Simulation summary

Within HISS+SOC, the YGeS(101) surface in #129 (film 10.3 angstroms in thickness) is found to have a computed band gap of 0.00 eV.

Within HSE, the orthorhombic perovskite ScVO3(001) surface (film 7.5 angstroms in thickness) is found to have a computed band gap of 2.38 eV.

Within r²SCAN, the LiAg3Cl4(100) surface in #121 (film 8.7 angstroms in thickness) is found to have a computed band gap of 2.24 eV.

Within r2SCAN+rVV10, the Sr2CuCrO3S(100) surface in #129 (film 7.7 angstroms in thickness) is found to have a computed band gap of 1.33 eV.

the ordered In0.5Ga0.5Bi(110) surface in #122 (film 4.6 angstroms in thickness) was studied in HSE, where its computed band gap equals 1.13 eV.

A thin film exposing the (0001) face of Ti3Mo2 (thickness ≈ 9 Å, indexed as {111} in the underlying cubic cell, Mn substituted for the outermost Ti) was studied in HSE12s, where its computed band gap equals 0.00 eV.

the Ra2Sn(111) surface in #225 (film 19.6 angstroms in thickness) was studied in HSEsol, where its computed band gap equals 0.17 eV.

Within GW (G₀W₀@r2SCAN), Sr2SbBr in #141 is found to have a computed band gap of 2.12 eV.

A 2D form of ordered Hf0.8Zr0.2Se2 in #12 (2-layer stack) was studied in vdW-DF3-opt1, where its computed band gap equals 0.50 eV.

Within HSE06@PBE, the theta-Al2O3(100) surface (film 17.2 angstroms in thickness) is found to have a computed band gap of 6.23 eV. Experiment gives bulk Al2O3 (θ, C2/m) a band gap of 7.4 eV.

the BaNiSi(100) surface in #129 (film 10.0 angstroms in thickness) was studied in WC, where its computed band gap equals 0.00 eV.

Fr2NaAgS2 in #12 was studied in HSE, where its computed band gap equals 2.44 eV.